Calculated properties

Q: What does B3LYP-D3(BJ) give for iPrBCl2 at 100 °C?
A: The transition-state (TS) energy for the reaction on oxide is 0.21 eV and the ΔE_rxn on oxide is -0.64 eV.

Q: What does B3LYP-D3(BJ) give for N-methylsilylamine at 250 °C?
A: The transition-state (TS) energy for the reaction on oxide is 0.35 eV and the ΔE_rxn on oxide is -0.63 eV.

Task: estimate the B3LYP-D3(BJ) result for Si(C(C(F)(F)F)(C(F)(F)F)C(F)(F)F)Cl3, 300 °C.
Answer: transition-state (TS) energy for the reaction on oxide 1.05 eV and ΔE_rxn on oxide -0.66 eV

Task: estimate the B3LYP-D3(BJ) result for SiCl4 at a reaction temperature of 450 °C.
Answer: transition-state (TS) energy for the reaction on oxide 0.74 eV and ΔE_rxn on oxide -0.55 eV

Q: What does B3LYP-D3(BJ) give for B(CF3)Cl2 at a reaction temperature of 200 °C?
A: The transition-state (TS) energy for the reaction on oxide is 0.10 eV and the ΔE_rxn on oxide is -0.77 eV.

Task: estimate the PySCF (B3LYP, small basis) result for BMe2(SMe), 450 °C.
Answer: transition-state (TS) energy for the reaction on oxide 0.59 eV, ΔE_rxn on oxide -0.46 eV and base-10 logarithm of the exposure in Pa·s needed to coat the hole 6.84

Task: estimate the B3LYP-D3(BJ) result for (CH3)3SiOCH3 at a process temperature of 140 °C.
Answer: transition-state (TS) energy for the reaction on oxide 1.00 eV and ΔE_rxn on oxide -0.32 eV

Q: What does B3LYP-D3(BJ) give for SiH2Me(NMe2), 300 °C?
A: The transition-state (TS) energy for the reaction on oxide is 0.19 eV and the ΔE_rxn on oxide is -0.70 eV.

Q: What does our DFT code (PBE-D3) give for Me3GeNMe2 at 200 °C?
A: The transition-state (TS) energy for the reaction on oxide is 0.00 eV, the ΔE_rxn on oxide is -0.55 eV, the log₁₀ S (selectivity for oxide) is 7.96 and the log₁₀ θ (slower surface) is -7.47.

Task: estimate the B3LYP-D3(BJ) result for BMe(CF3)Cl at 100 °C.
Answer: transition-state (TS) energy for the reaction on oxide 0.09 eV and ΔE_rxn on oxide -0.64 eV

Q: What does our DFT code (PBE-D3) give for (MeO)2Si(CMe3)2 reacting at 280 °C?
A: The transition-state (TS) energy for the reaction on oxide is 0.85 eV, the ΔE_rxn on oxide is -0.34 eV, the log₁₀ S (selectivity for oxide) is 3.32, the base-10 logarithm of the exposure in Pa·s needed to coat the hole is 11.4 and the log₁₀ θ (slower surface) is -2.83.

Task: estimate the PySCF (B3LYP, small basis) result for Ge(CF)2Cl2 at a reaction temperature of 130 °C.
Answer: transition-state (TS) energy for the reaction on oxide 0.51 eV, ΔE_rxn on oxide 0.29 eV, log₁₀ S (selectivity for oxide) -2.60 and log₁₀ θ (slower surface) -2.12